{"compound": "pair of neutral Cl and Ga atoms in vacuum", "system": "lowest state identified, negative values mean the gallium end is negative", "method": "scalar-relativistic r2SCAN", "permanent dipole moment (PDM) at R = 0.5 Å [D]": -4.51, "permanent dipole moment (PDM) at R = 0.6 Å [D]": -0.93, "permanent dipole moment (PDM) at R = 0.7 Å [D]": 0.03, "permanent dipole moment (PDM) at R = 0.8 Å [D]": -0.65, "permanent dipole moment (PDM) at R = 0.9 Å [D]": -1.28, "permanent dipole moment (PDM) at R = 1 Å [D]": -1.83}